DFT results

h-boron nitride, Vac_N–Mg_B center, at the measured lattice, charge +1, spin 1/2, about Cs symmetry, nucleus: N with 2 B at 1.42 Å and 1 Mg at 1.98 Å, with the most spin, mean of 2 alike by r2SCAN on HSE06 geometries => ¹⁴N nuclear quadrupole coupling constant 2.04 MHz, Voronoi spin population of the atom 0.390 electrons
α-gallium nitride, Sc_Ga–Li_Ga center, charge -1, spin 1/2, about C1 symmetry, nucleus: N with 3 Ga at 1.94 to 1.95 Å and 1 Li at 2.36 Å, with the most spin by r2SCAN on HSE06 geometries => ¹⁴N nuclear quadrupole coupling constant 3.57 MHz, Voronoi spin population of the atom 0.702 electrons
wurtzite AlN (space group P63mc), Ti on Al's site, charge -1, spin 1, about C3v symmetry, nucleus: N with 4 Al at 1.89 Å, 4.26 Å from the atom with the most spin, mean of 6 alike by r2SCAN on HSE06 geometries => ¹⁴N nuclear quadrupole coupling constant -0.18 MHz, Voronoi spin population of the atom 0.002 electrons
monoclinic HfO2 (space group P21/c), Ta on Hf's site next to interstitial N, charge -3, spin 1/2, about C1 symmetry, nucleus: N with 1 Ta at 2.10 Å, 3 Hf at 2.12 to 2.23 Å and 1 O at 2.38 Å, part of the defect, 2.1 Å from the atom with the most spin by r2SCAN on HSE06 geometries (remark: the sign means little, as η is near 1) => ¹⁴N nuclear quadrupole coupling constant -0.63 MHz
beta-Si3N4 (space group P63/m), Hg on Si's site, charge +1, spin 3/2, about C1 symmetry, nucleus: N with 2 Si at 1.71 Å and 1 Hg at 2.15 Å, 3.19 Å from the atom with the most spin by r2SCAN on HSE06 geometries (remark: the ground state is unsure) => ¹⁴N nuclear quadrupole coupling constant 3.44 MHz, Voronoi spin population of the atom 0.516 electrons